| Formula | Symmetry | System | Theory | Remark | Electron effective mass [m_e] | measured |
|---|---|---|---|---|---|---|
| tetragonal Al5H9 | #107 | - | r2SCAN+D3(BJ) | - | 0.78 | - |
| triclinic C6H14N2Te10 | #2 | - | r2SCAN+D3(BJ) | - | 0.51 | - |
| zincite (ZnO) | - | +1.2% isotropic strain within the (10-10) plane | HSE06 hybrid DFT | - | 0.24 | unstrained ZnO (wurtzite, P63mc): electron mass 0.28 m_e (isotropic) |
| monoclinic Sb2InSe4Cl | #12 | - | DFT (PBEsol) | - | 0.22 | - |
| MgO | Pm-3m | at 16 GPa | DFT (PBEsol) | - | 0.32 | - |
| monoclinic BaPbTiSe4 | #11 | - | DFT (PBEsol) | - | 0.66 | - |
| monoclinic Ba2Mg2Sb3 | #12 | - | DFT-LDA | doubtful: the gap is so narrow that the bands may be inverted | 0.24 | - |
| C16H11ClO | P1 | +1% biaxial strain in the (001) plane, other dimensions held | r2SCAN+D3(BJ) | doubtful | 5.96 | - |
| rhombohedral YCuS2 | #166 | - | HSE06 hybrid DFT | - | 0.67 | - |
| monoclinic C4Cl6Ge2O4Ru | #14 | under 4 GPa pressure | r2SCAN+D3(BJ) | doubtful | 6.04 | - |
| alpha-UH2O4 | - | +3% isotropic strain within the (100) plane | r2SCAN meta-GGA | - | 4.62 | - |
| cubic SiH4 | #217 | -0.8% isotropic strain within the (111) plane | DFT-LDA | doubtful | 0.76 | - |